First-principles data

(11-20) AuCd surface (R-3m), thickness t = 9.0 Å; PBEsol; average nearest-neighbour interatomic distance 2.788 Å; geometric slab thickness excluding atomic radii 7.684 Å; separation of the closest pair of atoms 2.746 Å
CuFeI4 (P2/m), isolated sheet, 2 ML; rev-vdW-DF2; average nearest-neighbour interatomic distance 2.731 Å; thickness between the outermost atoms 9.956 Å; avg. interlayer spacing 6.630 Å
(110) IrCuAl2 surface (P4/mmm), thickness t = 10.5 Å; PBEsol; average nearest-neighbour interatomic distance 2.527 Å; geometric slab thickness excluding atomic radii 8.758 Å; separation of the closest pair of atoms 2.464 Å
Al2SbAs (P4mm), sheet, 3 layers; PBE+D3(BJ); average nearest-neighbour interatomic distance 2.610 Å; thickness between the outermost atoms 14.56 Å; avg. interlayer spacing 5.597 Å
(111) L12 Ag3In surface, thickness t = 7.3 Å; PBE; average nearest-neighbour interatomic distance 2.973 Å; geometric slab thickness excluding atomic radii 5.287 Å; separation of the closest pair of atoms 2.966 Å
(110) zinc monoxide surface (F-43m), thickness t = 6.5 Å; PBEsol; average nearest-neighbour interatomic distance 1.899 Å; geometric slab thickness excluding atomic radii 4.871 Å; separation of the closest pair of atoms 1.854 Å
(010) ordered W0.2Mo0.8 surface (Fmmm), thickness t = 4.4 Å; PBEsol; average nearest-neighbour interatomic distance 2.559 Å; geometric slab thickness excluding atomic radii 2.101 Å; separation of the closest pair of atoms 2.510 Å
TaVC2 (P4/mmm), (110) surface, 4.3 Å film; PBEsol; average nearest-neighbour interatomic distance 2.057 Å; geometric slab thickness excluding atomic radii 2.181 Å; separation of the closest pair of atoms 2.009 Å